First-principles data

At the DFT-HSE06 level, Pb4SnSe5 (C2/m, No. 12) shows a ΔEf of -0.56 eV/atom. At the DFT-HSE06 level, Ca2CuFeO3Se (P4/nmm, No. 129) (remark: doubtful) shows a calculated energy gap of 1.11 eV. At the N12 level, the (001) surface of Mg5ZnGa6 (Immm) (6.3 Å film) shows an E_vac − EF of 3.56 eV. At the DFT (LDA) level, a neutral In vacancy (site 1 of 3) in In3GaS4 (Pm) (32-atom cell, from the pure elements) (remark: doubtful: it includes the strain energy of another functional's geometry) shows a defect formation enthalpy ΔHf of 3.82 eV.